Calculated properties

According to DFT-PBEsol, rock-salt ZrN (Fm-3m) (+3% biaxial strain in the (110) plane) has a wavenumber of the lowest-lying optical phonon at the Brillouin zone centre (negative if imaginary) of 418.0 1/cm.